formula  symmetry  case  functional  remark  result
La2Co2NiPt  Imm2  -  DFT (r2SCAN)  -  net moment 0.50 μB/atom
C16H10ZnN4O2  P-1  +1.2% uniaxial strain along [100]  RS-DDH  -  calculated smallest direct gap 4.651 eV
CrFeH  Pmma, no. 51  biaxial ε_∥ = -0.75%, (100) plane  PET-MAD-S 1.6 (machine-learned potential)  -  volume 7.6 Å³/atom
CaLaRu4Ge4  P4/mmm, no. 123  -  DFT-PBEsol  -  volume 18.1 Å³/atom
AgCdAsS4  I-4, no. 82  -  DFT (r2SCAN)  -  calculated smallest direct gap 2.039 eV
C2H6Cl5TaTe  Cmc2_1, no. 36  strained +5.4% in shear between [010] and [001]  revPBE0  -  calculated smallest direct gap 3.566 eV
lutetium fluoride  P6_3/m, no. 176  in the NpF3 lattice  DFT-PBEsol  -  shear modulus (Hill average) 14.11 GPa; Young's modulus (Hill average) 36.94 GPa; elastic constant C11 64.73 GPa; elastic constant C12 15.22 GPa; elastic constant C13 23.13 GPa
Na3SeO4F  I4/mcm  -  SevenNet-l3i5 (machine-learned potential)  -  shear modulus (Hill average) 15.81 GPa; Young's modulus (Hill average) 40.22 GPa; elastic constant C11 48.29 GPa; elastic constant C12 14.80 GPa; elastic constant C13 20.92 GPa; elastic constant C33 56.49 GPa
PtNi3Al4  Im-3m, no. 229  -  MACE-MPA-0 (machine-learned potential)  -  energy of formation -0.71 eV/atom
HfPdCuIn  F-43m  -  PET-OMat-S (machine-learned potential)  -  shear modulus (Hill average) 37.70 GPa; Young's modulus (Hill average) 103.2 GPa; elastic constant C11 151.3 GPa; elastic constant C12 120.8 GPa; elastic constant C44 67.95 GPa; Poisson's ratio (Hill average) 0.369
BeTe  P-3m1  -  r2SCAN+D3(BJ)  -  mean electron mass 0.36 m_e
Pt3Mn4Cu  I4/mmm  at 15 GPa  PBEsol+DMFT  -  calculated band gap 0.00 eV
CoSn  Pm-3m, no. 221  in the CoAl lattice  SevenNet-0 (machine-learned potential)  -  bulk modulus 421 GPa
Cu4CoAl5  P4/mmm, no. 123  -  DFT-PBEsol  -  density of states within about 0.2 eV of the Fermi level 0.325 states/eV per atom; spin polarisation near the Fermi level -13.08 %; largest spin moment on one atom 0.454 μB
TiSiO4  I41/a  +4.5% uniaxial strain along [110]  DFT-PBEsol  doubtful  mean electron mass 3.67 m_e
Rb2AgCoCl6  P-3m1, no. 164  -  PET-OMat-S (machine-learned potential)  -  elastic constant C11 20.05 GPa; elastic constant C12 6.18 GPa; elastic constant C13 0.67 GPa; elastic constant C33 30.79 GPa; elastic constant C44 0.29 GPa
Sn3VN  C2/m, no. 12  -  PET-OMAD-S (machine-learned potential)  doubtful: the cells may differ in a second way, such as a distortion that only some of them made, so their differences needn't come from the stated change  volume 20.7 Å³/atom
BaNiS2O8  R-3, no. 148  in the BaNiSe2O8 lattice  DFT-PBEsol  -  calculated band gap 1.47 eV
Hf4AuCu2Ga  R-3m, no. 166  -  SOGGA  -  energy of formation -0.28 eV/atom
CoRh2Pd2  I4/mmm, no. 139  -  optPBE-vdW  -  net moment 0.62 μB/atom
Ag2Te2O7  Imma, no. 74  -  DFT-PBEsol  -  calculated band gap 0.00 eV
TiV2Cr  Immm  -  hybrid DFT (HSE06)  -  energy of formation 0.24 eV/atom
Pd9SnPb2  P-3m1, no. 164  -  PET-OMat-S (machine-learned potential)  -  energy of formation -0.36 eV/atom
Ba2Sc2O5  P4/mmm  at 9 GPa  DFT (r2SCAN)  doubtful  hole mass (harmonic mean over directions) 1.165 m_e